Task: estimate the r²SCAN+U result for the (010) surface plane of AlTi15O32 (space group Cm) (on: anion).
Answer: adsorption energy of CH3 on an anion -1.74 eV

Q: What does r²SCAN+U give for the (010) surface plane of La16CuNi7O32 (space group P-1) (on: anion)?
A: The adsorption energy of CH3 on an anion is -0.03 eV.

Q: What does r²SCAN+U give for the (001) surface plane of CrTi23O48 (space group P1) (on: anion)?
A: The adsorption energy of CH3 on an anion is -0.03 eV.